Computed values

Q: What does DFT-HSE06 give for the nitrogen interstitial (N_i) in rhombohedral TiBaO3 (remark: a lower state may be missing; an unsure finite-size correction; the host's gap is unsure; this method missed its lab check)?
A: The (3+/5+) CTL above the VBM is 0.83 eV and the (3+/5+) CTL below the CBM is 3.33 eV.

Task: estimate the HISS result for a complex of a substitutional gallium dopant and a substitutional aluminum dopant (GaSi–AlSi) in Si (total spin moment of 0 μB in the 0 charge state and 1 μB in the -1 charge state) (remark: this method missed its lab check).
Answer: (1-/0) CTL above the VBM 0.64 eV and (1-/0) CTL below the CBM 0.78 eV

Q: What does DFT-HSE06 give for a complex of an oxygen vacancy and oxygen-site nitrogen (VO–NO) in β-Ga2O3 (space group #12) (on O bonded to 4 Ga at 2.01 Å on average and O bonded to 3 Ga at 1.87 Å on average, magnetization 1 μB per cell at charge +2 and 0 μB per cell at charge +1, not the lowest-energy form at charge +1)?
A: The (1+/2+) CTL above the VBM is 2.27 eV and the (1+/2+) CTL below the CBM is 1.93 eV.

Q: What does r²SCAN+rVV10+SOC give for a vacancy of Pt beside an adatom of H in free-standing monolayer 1T-PtSe2 (remark: an unsure charge correction; such values missed their lab check)?
A: The (2-/1-) CTL above the VBM is 1.93 eV, the (2-/1-) CTL below the CBM is -0.53 eV and the absolute (-1/-2) transition level (vacuum level = 0) is -3.82 eV.

Task: estimate the DFT-HSE06 result for oxygen-site fluorine (FO) in sinoite (Si2N2O) (total spin moment of 1 μB in the 0 charge state and 0 μB in the -1 charge state, with a metastable structure in the 0 charge state) (remark: one charge is never the lowest (negative U); it has rearranged away from the named sites).
Answer: (1-/0) CTL above the VBM 2.99 eV and (1-/0) CTL below the CBM 3.61 eV

Task: estimate the DD-r²SCAN result for a complex of the hydrogen interstitial and aluminum-site boron (H_i–B_Al) in AlN (total spin moment of 1 μB in the 0 charge state and 0 μB in the -1 charge state, with a metastable structure in the -1 charge state) (remark: one charge is never the lowest (negative U)).
Answer: (1-/0) CTL above the VBM 5.51 eV and (1-/0) CTL below the CBM 1.13 eV

Task: estimate the DFT-HSE06 result for a complex of a nitrogen vacancy and gallium-site indium (VN–InGa) in GaN (most stable geometry for each charge state) (remark: not checked against measurements).
Answer: (0/1+) CTL above the VBM 3.08 eV, pressure coefficient of ε(+1/0) − EV -2 meV/GPa and pressure derivative of the (+1/0) level depth below the conduction-band minimum 41 meV/GPa

Q: What does DD-r²SCAN give for a complex of the hydrogen interstitial and hafnium-site tantalum (H_i–Ta_Hf) in m-HfO2 (total spin moment of 0 μB in the 0 charge state and 1 μB in the -1 charge state)?
A: The (1-/0) CTL above the VBM is 5.40 eV and the (1-/0) CTL below the CBM is 1.18 eV.

Task: estimate the DD-RSH-CAM result for Be on Sn's site in Zn2SnO4 (space group P4122) (remark: the host's gap may be too wide).
Answer: (1+/2+) CTL above the VBM 1.95 eV, (1+/2+) CTL below the CBM 2.83 eV, (2-/1-) CTL above the VBM 2.87 eV and (2-/1-) CTL below the CBM 1.91 eV

Task: estimate the DD-RSH-CAM + a hydrogenic model with r²SCAN's band mass result for the nitrogen interstitial (N_i) in rocksalt PbSe (space group #225) (remark: a lower state may be missing; spin-orbit coupling matters here, and is left out; this method missed its lab check).
Answer: (1-/0) CTL above the VBM 0.00 eV and (1-/0) CTL below the CBM 0.54 eV

Q: What does DFT-HSE06 give for C on O's site next to Ge on Al's site in alpha-Al2O3 (space group R-3c) (in its lowest form at each charge) (remark: not checked against measurements)?
A: The (0/1+) CTL above the VBM is 2.74 eV, the pressure coefficient of ε(+1/0) − EV is 1 meV/GPa and the pressure derivative of the (+1/0) level depth below the conduction-band minimum is 50 meV/GPa.

Q: What does DD-r²SCAN give for Fe on Si's site in 3C-SiC (space group F-43m) (net spin 3 μB at charge +1 and 4 μB at charge 0)?
A: The (0/1+) CTL above the VBM is 0.69 eV and the (0/1+) CTL below the CBM is 1.91 eV.

Task: estimate the HISS result for the nitrogen interstitial (N_i) in m-ZrO2 (total spin moment of 0 μB in the +1 charge state and 1 μB in the 0 charge state, with a metastable structure in the +1 charge state) (remark: one charge is never the lowest (negative U); this method missed its lab check).
Answer: (0/1+) CTL above the VBM 3.00 eV and (0/1+) CTL below the CBM 3.14 eV

Q: What does DFT-HSE06 give for a complex of a silicon antisite on the nitrogen site and silicon-site boron (SiN–BSi) in β-Si3N4 (space group #176) (at the N site with 3 Si neighbors (average distance 1.74 Å), spin moment 1 μB in the -1 charge state and 0 μB in the -2 charge state, with the -1 charge state in a metastable structure) (remark: one charge is never the lowest (negative U); the same atoms are lower as another defect)?
A: The (2-/1-) CTL above the VBM is 3.52 eV and the (2-/1-) CTL below the CBM is 2.25 eV.

Q: What does DFT-HSE06 give for the tungsten interstitial (W_i) in Al2MgO4 spinel (remark: a lower state may be missing; spin-orbit coupling matters here, and is left out; less sure for a partly filled d or f shell; the host's gap may be too narrow; this method missed its lab check)?
A: The (2-/1-) CTL above the VBM is 6.74 eV and the (2-/1-) CTL below the CBM is 0.44 eV.

Q: What does DFT-HSE06 give for Ba on Zr's site in HfZrO4 (space group P21) (an ordered alloy) (remark: the host's gap may be too narrow)?
A: The (2-/0) CTL above the VBM is 1.58 eV and the (2-/0) CTL below the CBM is 4.16 eV.

Task: estimate the DD-RSH-CAM result for the phosphorus interstitial (P_i) in paraguanajuatite (Bi2Se3) (remark: a lower state may be missing; spin-orbit coupling matters here, and is left out; this method missed its lab check).
Answer: (1+/3+) CTL above the VBM 0.66 eV and (1+/3+) CTL below the CBM 0.09 eV

Q: What does DFT-HSE06 give for the silicon interstitial (Si_i) in ordered Mg0.5Zn0.5O (space group #26) (chemically ordered alloy) (remark: a lower state may be missing; may be too deep; a charge may not be stable; the host's gap may be too narrow; a less sure level; this method missed its lab check)?
A: The (3+/4+) CTL above the VBM is 2.76 eV, the (3+/4+) CTL below the CBM is 1.11 eV, the (2+/3+) CTL above the VBM is 2.80 eV and the (2+/3+) CTL below the CBM is 1.06 eV.

Q: What does DD-RSH-CAM give for scandium-site platinum (PtSc) in cubic Sc2O3 (space group #206) (substitutional on Wyckoff letter d (multiplicity 24), surrounded by 6 oxygen atoms averaging 2.12 Å away) (remark: spin-orbit coupling matters here, and is left out; less sure for a partly filled d or f shell; the carriers may be the host's own; a charge may not be stable; the host's gap may be too wide)?
A: The (2+/3+) CTL above the VBM is 0.82 eV and the (2+/3+) CTL below the CBM is 6.46 eV.

Task: estimate the DD-RSH-CAM result for silicon-site nickel (NiSi) in zircon-type HfSiO4 (remark: less sure for a partly filled d or f shell; this method missed its lab check).
Answer: (0/1+) CTL above the VBM 1.73 eV, (0/1+) CTL below the CBM 7.16 eV, (1-/0) CTL above the VBM 2.11 eV, (1-/0) CTL below the CBM 6.78 eV, (2-/1-) CTL above the VBM 4.45 eV and (2-/1-) CTL below the CBM 4.45 eV

Q: What does r²SCAN with HSE06 band edges + a polaron self-interaction correction give for aluminum-site magnesium (MgAl) in rhombohedral AlLaO3 (remark: r2SCAN misplaces the host's 4f levels; the host's gap may be too narrow; this method missed its lab check)?
A: The (1-/0) CTL above the VBM is 0.63 eV and the (1-/0) CTL below the CBM is 4.69 eV.

Task: estimate the DD-r²SCAN result for oxygen-site sulfur (SO) in alpha-quartz GeO2 (total spin moment of 1 μB in the +1 charge state and 0 μB in the 0 charge state) (remark: the same atoms are lower as another defect).
Answer: (0/1+) CTL above the VBM 2.74 eV and (0/1+) CTL below the CBM 5.09 eV

Q: What does DD-r²SCAN give for an oxygen vacancy (VO) in wurtzite BeO (total spin moment of 1 μB in the +1 charge state and 0 μB in the 0 charge state)?
A: The (0/1+) CTL above the VBM is 5.45 eV and the (0/1+) CTL below the CBM is 6.27 eV.

Q: What does G0W0@r²SCAN + r²SCAN relaxation energies give for lead-site rhenium (RePb) in ZrPbO3 (space group #55) (at the 4h position with 8 O nearest neighbours, average bond length 2.73 Å) (remark: spin-orbit coupling matters here, and is left out; less sure for a partly filled d or f shell; a charge may not be stable; the host's gap is unsure; not converged with the cell's size; not checked against measurements)?
A: The (3-/2-) CTL above the VBM is 3.15 eV.